At the r²SCAN level, cubic LaAlO3 (Pm-3m) (-2% biaxial strain in the (001) plane) shows a calculated density of 6.721 g/cm³, an average nearest-neighbor distance of 2.021 Å, a shortest O nearest-neighbour distance of 1.854 Å, a maximum first-shell O–neighbour separation r_max of 1.921 Å and a lattice strain perpendicular to the (001) planes of 1.558 %. In the lab, unstrained LaAlO3 (pseudocubic perovskite, R-3c) shows a density of 6.51 g/cm³ (single crystal, 298 K).